With r2SCAN+rVV10, we obtain for KAs(010) grown on LuPO$_{4}$(100) an ideal work of separation of 0.376 J/m2, a shortest distance across the interface of 2.54 Å and an interface dipole barrier of -1.37 eV.
With r2SCAN+rVV10, we obtain for RbIO$_{3}$(11$\bar{2}$0) grown on MoSe$_{2}$(0001) an ideal work of separation of 0.254 J/m2, a shortest distance across the interface of 2.92 Å and an interface dipole barrier of 0.0586 eV.
Calculations on a film of TiN(001) on Ta-terminated TaN(0001) (tungsten carbide type) with r2SCAN+rVV10 yield an ideal work of separation of 3.16 J/m2, a work of adhesion W$_{ad}$ (at most 2γ_metal) of 3.16 J/m2, a Young's contact angle of 39.2 ° and a vertical distance across the interface of 2.15 Å.
Calculations on Cu$_{2}$GeTe$_{3}$(101) grown on Cu$_{2}$SnTe$_{3}$(101) with r2SCAN+rVV10 yield an ideal work of separation of 0.764 J/m2, a shortest distance across the interface of 2.33 Å and a ΔΦ (Cu$_{2}$GeTe$_{3}$ relative to Cu$_{2}$SnTe$_{3}$) of 0.269 eV.